Calculated properties

When the Hf-Al compound Hf<sub>3</sub>Al in P6<sub>3</sub>/mmc is calculated with r²SCAN, the distance between nearest hafnium atoms is 3.00 Å and the shortest Hf–Al bond length is 3.03 Å.
When F1 Mn6 O11 in P1 is calculated with r2SCAN+U, the shortest Mn–O bond length is 1.81 Å and the shortest Mn–F bond length is 1.94 Å.
When At1 Ca2 K1 O6 in R3 is calculated with r²SCAN, the shortest At–O bond length is 2.00 Å, the shortest Ca–O bond length is 2.27 Å and the shortest K–O bond length is 2.54 Å.
We ran r²SCAN on Tl3WO7 in Cmcm and found that its shortest W–O bond length is 1.87 Å and its shortest Tl–O bond length is 2.22 Å.
When Ca2RuN3 in Cmce is calculated with r²SCAN, the shortest Ru–N bond length is 1.86 Å and the shortest Ca–N bond length is 2.33 Å.
We ran r²SCAN on the La-Au-In compound La<sub>5</sub>Au<sub>4</sub>In in P4/mmm and found that its shortest La–Au bond length is 3.25 Å and its shortest La–In bond length is 3.43 Å.
When lanthanum palladium germanide (La<sub>2</sub>PdGe<sub>3</sub>) in Pmm2 is calculated with r²SCAN, the shortest Pd–Ge bond length is 2.47 Å, the distance between nearest germanium atoms is 2.50 Å, the shortest La–Ge bond length is 3.23 Å and the shortest La–Pd bond length is 3.24 Å.
When iron rhodium silicide (Fe<sub>3</sub>Rh<sub>4</sub>Si) in I4/mmm is calculated with r²SCAN, the shortest Fe–Rh bond length is 2.52 Å and the shortest Rh–Si bond length is 2.52 Å.
When Sr2MnIr4Ge3 in P-4m2 is calculated with r²SCAN, the shortest Ir–Ge bond length is 2.49 Å, the shortest Mn–Ir bond length is 2.52 Å and the shortest Sr–Ir bond length is 3.25 Å.
When BaAg2SiTeS3 in P1 is calculated with r2SCAN+rVV10, the shortest Si–S bond length is 2.12 Å, the shortest Ag–S bond length is 2.46 Å, the shortest Si–Te bond length is 2.53 Å and the shortest Ba–S bond length is 3.27 Å.
When La2MgVN in P4/mmm is calculated with r²SCAN, the shortest V–N bond length is 1.95 Å, the shortest La–N bond length is 2.71 Å and the shortest La–Mg bond length is 3.33 Å.
When CsPuGeTe3 in P21/m is calculated with r2SCAN+rVV10, the shortest Ge–Te bond length is 2.66 Å, the shortest Pu–Te bond length is 3.11 Å and the shortest Cs–Te bond length is 3.81 Å.
We ran r²SCAN on the W-Ni-Ru compound WNi<sub>2</sub>Ru in P4/mmm and found that its distance between nearest nickel atoms is 2.57 Å and its shortest W–Ru bond length is 2.57 Å.
We ran r2SCAN+rVV10 on C8H14 in P21/c and found that its shortest C–H bond length is 1.08 Å.
We ran r²SCAN on calcium rhodium gallium boride (CaRh<sub>2</sub>Ga<sub>2</sub>B) in P4/mmm and found that its shortest Rh–B bond length is 2.06 Å, its distance between nearest gallium atoms is 2.51 Å and its shortest Ca–B bond length is 2.82 Å.
When magnesium ruthenium silicide (Mg<sub>2</sub>RuSi) in P6<sub>3</sub>/mmc is calculated with r²SCAN, the shortest Ru–Si bond length is 2.39 Å and the shortest Mg–Ru bond length is 2.83 Å.
We ran r2SCAN+rVV10 on calcium actinium uranium sulfide (Ca<sub>2</sub>AcUS<sub>6</sub>) in R3 and found that its shortest U–S bond length is 2.63 Å, its shortest Ca–S bond length is 2.75 Å and its shortest Ac–S bond length is 2.90 Å.
We ran r²SCAN on barium iridium arsenide (BaIr<sub>2</sub>As<sub>2</sub>) in C2/c and found that its shortest Ir–As bond length is 2.38 Å and its shortest Ba–As bond length is 3.31 Å.
We ran r²SCAN on potassium actinium zinc hydride (KAcZn<sub>2</sub>H<sub>8</sub>) in P-3 and found that its shortest Zn–H bond length is 1.60 Å, its shortest Ac–H bond length is 2.56 Å and its shortest K–H bond length is 2.61 Å.
When the La-Ta-Pd compound La<sub>3</sub>TaPd<sub>12</sub> in P4/mmm is calculated with r²SCAN, the distance between nearest palladium atoms is 2.74 Å, the shortest Ta–Pd bond length is 2.74 Å and the shortest La–Pd bond length is 2.92 Å.
We ran r2SCAN+rVV10 on K3Bi3NpSe8 in R-3m and found that its shortest Np–Se bond length is 2.84 Å, its shortest Bi–Se bond length is 2.95 Å and its shortest K–Se bond length is 3.28 Å.
When VGa2Al8 in C2/m is calculated with r²SCAN, the distance between nearest aluminum atoms is 2.72 Å, the shortest Ga–Al bond length is 2.73 Å and the shortest V–Al bond length is 2.76 Å.
We ran r2SCAN+rVV10 on rubidium protactinium uranium selenide (Rb<sub>2</sub>PaUSe<sub>4</sub>) in P2/m and found that its shortest Pa–Se bond length is 2.92 Å, its shortest U–Se bond length is 2.95 Å and its shortest Rb–Se bond length is 3.39 Å.
We ran r2SCAN+U+rVV10 on K2CrCl4 in I4/mmm and found that its shortest Cr–Cl bond length is 2.43 Å and its shortest K–Cl bond length is 3.06 Å.